Formula & Space group & Case & Method & Remark & Result \\
\hline
Ba-substituted m-phase ZrO$_{2}$ (P21/c) with a Ba cation fraction of 3.12% and a compensating O-vacancy fraction of 1.56% & - & in-plane lattice fixed to the polar phase's (111) plane at +1% biaxial strain, most stable orientation of this phase, one Zr$_{31}$BaO$_{63}$ special quasirandom structure & HSE06 on r2SCAN+rVV10 geometries & not checked against measurements & energy of the highest filled state with respect to the polar Pca2_1 film's, with the anions as the alignment reference -0.06 eV; CBM relative to the polar Pca21 film's CBM, anion-aligned -0.03 eV \\
an extra Li atom in amorphous WO3 & - & charge +1, mean over cells & r²SCAN & a learned potential made the glass & Li Bader charge, transition-state configuration of migration 0.94 e; total magnetization at the diffusion saddle point 0 μ_B; first-neighbor distance of Li at the saddle point for migration 1.92 Å; host strain energy at the saddle point of the hop -0.03 eV \\
gaseous PH(OH) & - & name: hydrido(hydroxo)phosphorus & binary-encounter-Bethe (BEB) theory on Hartree-Fock orbitals with an ωB97M-V threshold & not checked against measurements & total EI cross section (70 eV) 5.61 Å²; total EI cross section (100 eV) 5.43 Å²; total EI cross section (200 eV) 4.28 Å²; total EI cross section (500 eV) 2.51 Å²; total EI cross section (1000 eV) 1.52 Å² \\
an O vacancy in amorphous In-Ga-Zn oxide (In:Ga:Zn = 2:1:1) & - & 171-atom sample no. 6, Fermi level at the conduction band minimum, against ½O2 & DD-PBE0 & a learned potential made the glass; not checked against measurements & sum of the lowest formation energy and the long-range migration barrier, charge +2 3.71 eV \\
WN & No. 221 & Si substitutional on W & RPBE on r2SCAN geometries & not checked against measurements & Si impurity formation energy, referenced to bulk Si and bulk W 2.40 eV \\
clean (100)-oriented TiN surface & - & reaction MoF6 → MoF5* + F* at a full inhibitor layer of aniline (bound by aniline → C6H6N* + ½ H2; 4.5 per nm²), less one molecule per cell,, in-plane cell area 1.78 nm², pressure of the gas 10 Pa & transition-state theory on optB88-vdW//r2SCAN+rVV10 & not checked against measurements; from a constrained structure, not a true saddle; the adsorbed precursor is ionized, so this holds only at about one per cell; the rate leaves out the wait in a deeper state, so may be far too fast; the top may be a constrained point on the way into the layer; with estimated vibrations & log₁₀ of the net reaction rate per surface site (s⁻¹) at 250 °C, side reactions ignored 4.2; log₁₀ of the net reaction rate per surface site (s⁻¹) at 400 °C, side reactions ignored 4.1; log₁₀ of the net reaction rate per surface site (s⁻¹) at 550 °C, side reactions ignored 4.1 \\
cymene adsorbed on Ru(10-11) & - & cymene: p-cymene & rev-vdW-DF2 & this method missed its lab check on binding energies & G$_{ads}$ (harmonic), 10 Pa, 200 °C -1.55 eV; G$_{ads}$ (harmonic), 10 Pa, 300 °C -1.24 eV; G$_{ads}$ (harmonic), 10 Pa, 400 °C -0.93 eV \\
amorphous SiO$_{2}$ slab carrying 4.1 F atoms per nm² of surface & - & etch step (*O)SiF3 + HF(g) → *OH + SiF4(g) (HF breaking the last Si-O back bond; once the site has reacted with 1 HF), Si site with initial Si-F bond lengths of 1.56, 1.57 and 1.57 Å and Si-O of 1.61 Å, cleavage of the 1.61 Å bond, 1.45 nm² surface cell & transition-state theory on RPBE//r2SCAN+rVV10 & r2SCAN+rVV10 missed its lab check on barriers; one patch of a glass that a learned potential made; one site of one small amorphous model; the surface is metastable, as it has a lower form & log₁₀ of the barrier-crossing rate (s⁻¹ per free site) from the gas phase at 25 °C and 1 Torr -16.5; log₁₀ of the barrier-crossing rate (s⁻¹ per free site) from the gas phase at 250 °C and 1 Torr -8.4; log₁₀ of the barrier-crossing rate (s⁻¹ per free site) from the gas phase at 600 °C and 1 Torr -4.0 \\
ZrO$_{2}$ (Pca2₁) doped with Ce at 12.5% of the cation sublattice & - & ε$_{biax}$ = +2%, (111) film, one Zr$_{28}$Ce$_{4}$O$_{64}$ SQS, monodomain, axes: 1 long, 3 along P (P = 0 in fluorite) & r²SCAN & not checked against measurements & out-of-plane d$_{33}$,f of a substrate-clamped film -1.03 pm/V \\
gaseous AlMe2(hfac) & - & name: (hexafluoroacetylacetonato)dimethylaluminium & r2SCAN-D4//ωB97X-D3(BJ) & not checked against measurements & vertical IE 9.00 eV; adiabatic ionisation potential (AIP) 8.53 eV; EA_vert 1.76 eV; adiabatic electron affinity EA_ad 2.40 eV; anion vertical detachment energy 2.77 eV \\
amorphous In-Zn oxide (In:Zn = 1:1) & - & In atom (neighbours O at 2.03, 2.11, 2.15, 2.27, 2.44 and 2.52 Å; nearest metal Zn at 3.27 Å; 2.04 Å from the defect) at an O vacancy (charge +2; the missing O was bonded to 3 In and 2 Zn; nearest metals In at 2.0 Å, In at 2.4 Å, Zn at 2.5 Å, Zn at 2.7 Å and In at 2.7 Å) & LAK ΔSCF on r2SCAN geometries & not checked against measurements; a learned potential made the glass; without the cell's charged background, about 0.2 eV higher per unit of positive charge & indium 3d core-level binding energy minus its mean value in the film without defects 0.27 eV \\
RhH(PF3)2 adsorbed on Si-terminated MnP-type RhSi(011) (axes b < a < c) & - & - & rev-vdW-DF2 & - & shortest interfacial Rh–Si bond, adsorbate Rh to surface Si 2.33 Å; shortest adsorbate-surface Rh-Rh bond length 2.79 Å; shortest interfacial H–Si bond, adsorbate H to surface Si 1.68 Å; longest Rh-P bond length in the adsorbate 2.20 Å; longest F-P bond length in the adsorbate 1.59 Å; Rh–H bond distance in the adsorbate 1.79 Å \\
AlCl2 + F⁻ channel of DEA to gaseous AlFCl2 & - & - & ωB97M-V//ωB97X-D3(BJ) & not checked against measurements & reaction threshold energy from thermochemistry at 0 K 3.28 eV \\
NbAl$_{3}$ & No. 139 & (101) surface, outer planes as cut: Al/Al/Nb/Al at depths of 0.0/0.9/1.8/2.6 Å, axes: 3.8 × 3.8 × 8.6 Å & rev-vdW-DF2 & not checked against measurements & work function Φ 3.98 eV \\
4H-SiC & No. 186 & B substitutional on Si next to interstitial O, 4H polytype, charge 0, spin 1/2, on the hexagonal site of Si, about C1 symmetry, nucleus: O with 1 B at 1.38 Å and 1 C at 1.44 Å, part of the defect, 2.29 Å from the atom with the most spin & DD-PBE0 on HSE06 geometries & - & isotropic ¹⁷O hyperfine constant A$_{iso}$ -130 MHz; ¹⁷O dipolar hyperfine coupling T (A∥ = a$_{iso}$ + 2T) -9.89 MHz; eQV_zz/h at the ¹⁷O nucleus -9.79 MHz; Voronoi spin population of the atom 0.073 electrons \\
Al(Me-amd)(CH3)2 adsorbed on Al-terminated RuAl(100) & - & Me-amd: N,N'-dimethylacetamidinate & detailed balance with unit sticking on rev-vdW-DF2 & this method missed its lab check on binding energies & log10(k$_{des}$/s⁻¹) at 200 °C 3.2; log10(k$_{des}$/s⁻¹) at 300 °C 6.6; log10(k$_{des}$/s⁻¹) at 400 °C 9.0 \\
a 3-atom Rh cluster on bare β-Si3N4(0001) & - & unreacted with the surface & PBEsol & the same calculation in r2SCAN+rVV10 missed its lab check; an atom lies within the surface; the surface is metastable, as it has a lower form & energy of the heaped or upright form less the flat-lying form 1.52 eV \\
Ag on Pd(110) in pseudomorphic registry & - & 3 atomic layers thick & r2SCAN+rVV10 & the program warned about an electronic state; the slab's magnetism may be an artefact & electron work function 4.23 eV; shortest distance between the first layer and substrate Pd atoms 2.78 Å; first-layer Bader charge per atom 0.08 e; top-layer spin magnetic moment per atom (Hirshfeld, absolute value) 0.00 μ_B; d-band centre of the outermost atomic layer, referenced to the Fermi energy -4.33 eV \\
aqueous [Cu(SO4)(OH)]²⁻ & - & linear, singlet, ligand bound by 1 sulfuryl O; ligand, in any protonation state: sulfate & ωB97M-V/SMD//B3LYP-D4 with no outer waters & - & partial charge on Cu from IAO population analysis 0.67 e; SO$_{4}$ ligand group charge from intrinsic atomic orbital analysis -1.85 e; q$_{IAO}$(OH ligand) -0.82 e; most positive H atomic charge (IAO) 0.368 e \\
dissociation of adsorbed SiHN(CH$_{3}$)$_{2}$ into SiN(CH$_{3}$)$_{2}$* and H* on Si-terminated Mo$_{3}$Si(110) & - & - & harmonic transition-state theory on RPBE//rev-vdW-DF2 & - & log10 of the forward rate constant in s⁻¹ at 200 °C 10.1; log10 of the forward rate constant in s⁻¹ at 300 °C 10.7; log10 of the forward rate constant in s⁻¹ at 400 °C 11.2 \\
H$_{2}$SO$_{4}$-mediated Si–N bond cleavage in the Si(NH$_{2}$)$_{2}$F-NHSiH$_{3}$ cluster model of SiN_x in water & - & associative route in 1 M pre-associated etchant with 3 extra explicit solvent waters & ωB97M-V/C-PCM//B3LYP-D4 & this method missed its lab check; the change with temperature is unreliable; probably overstates the barrier, as another protonated group would leave first; ωB97M-V's Si-N barriers are far below those from measured etch rates & decadic logarithm of the Eyring–Polanyi rate per bond in s⁻¹ at 80 °C with the pre-formed etchant complex at 1 mol dm⁻³ 5.6; decadic logarithm of the Eyring–Polanyi rate per bond in s⁻¹ at 160 °C with the pre-formed etchant complex at 1 mol dm⁻³ 6.7 \\
monoclinic HfO$_{2}$ & No. 14 & B substitutional on Hf, charge +1, spin 1, about C1 symmetry, nucleus: Hf with 7 O at 2.02 to 2.34 Å, 4.03 Å from the atom with the most spin & DD-PBE0 on HSE06 geometries & a lower, rearranged state exists & Voronoi spin population of the atom -0.014 electrons \\
InAl$_{3}$P$_{4}$ & No. 215 & Ag substitutional on Al, ordered phase of the alloy & HSE06 & - & shortest Ag–P separation, defect charge +1 2.45 Å; Ag off-site displacement, q = +1 0.10 Å; shortest Ag–P separation, defect charge 0 2.48 Å; Ag off-site displacement, q = 0 0.03 Å; shortest Ag–P separation, defect charge -1 2.48 Å; Ag off-site displacement, q = -1 0.01 Å \\
hydroxylated α-Al$_{2}$O$_{3}$(0001) slab carrying 15.3 bridging OH groups per square nanometer of surface & - & C atom (in C8H24N4Ta; bonded to 3 H and N; one of 8 alike) of the adsorbed product of the step O-H* + Ta(NMe2)5 → O-Ta(NMe2)4* + HNMe2, surface coverage 0.73 nm⁻² & r2SCAN ΔSCF on r2SCAN+rVV10 geometries & its lab check passed, but had no case like this; the product may have lower forms & C 1s core-level binding energy (CLBE, from the surface's pre-adsorption vacuum level, aligned to one measured peak) 289.44 eV \\